compound  case  functional  remark  Hf 4f7/2 binding energy (referenced to the vacuum level of the adsorbate-free surface, calibrated to one measured line) [eV]
(-111)-oriented monoclinic HfO₂ after surface hydroxylation (2.3 × 10¹⁴ terminal and 2.3 × 10¹⁴ bridging OH groups/cm²)  surface Hf atom (bonded to 6 O, and to F of the adsorbate; 1.6 Å below the adsorbate-free surface's top heavy atom; one of 2 alike) beside intact adsorbed TaF5, coverage 0.76 per nm²  r2SCAN ΔSCF on r2SCAN+rVV10 geometries  its lab check passed, but had no case like this; partly dissociated, with a bond stretched by over 18%; its calibration, in a metal, may not carry over; a bond of the surface opens; less sure for a transition metal in a compound  21.72